Calculated properties

Task: estimate the PBEsol on HSE06 geometries result for a Mn atom occupying a Ga lattice site in wurtzite gallium(III) nitride (P6_3mc, #186) (charge +2, spin 1, about C3v symmetry, nucleus: Ga with 4 N at 1.93 to 2.04 Å, 3.21 Å from the atom with the most spin, mean of 3 alike).
Answer: quadrupole coupling eQVzz/h of ⁶⁹Ga 27.9 MHz and net spin on the atom (in its Voronoi cell) 0.010 electrons